Calculated properties

LaMgPdSi2 in I-4m2 was studied in DFT (r2SCAN), where its magnetic moment per atom equals 0.0 μ_B/atom.

tetragonal WSi₂ in I4/mmm was studied in r2SCAN+rVV10, where its magnetic moment per atom equals 0.0 μ_B/atom.

Within r2SCANh, Be₁₆Ge₁₅BiAs₃₂ in P4̄ is found to have a magnetic moment per atom of 0.0 μ_B/atom.

CuAuGa₂Te₂Se₂ in C2 was studied in r2SCAN+rVV10, where its magnetic moment per atom equals 0.0 μ_B/atom.

Within r2SCANh, ordered Mg₀.₇₅Zn₀.₂₅S in P4̄3m is found to have a magnetic moment per atom of 0.0 μ_B/atom.

Within r2SCAN+U, Co8ScO4(PO4)3F4 in P1 is found to have a magnetic moment per atom of 0.0 μ_B/atom.

Within DFT (r2SCAN), GdPdIn in Pnma (remark: the magnetic order is undecided) is found to have a magnetic moment per atom of 0.0 μ_B/atom.

Within B3LYP, LuGa₃Al₈P₁₂ in P1 is found to have a magnetic moment per atom of 0.0 μ_B/atom.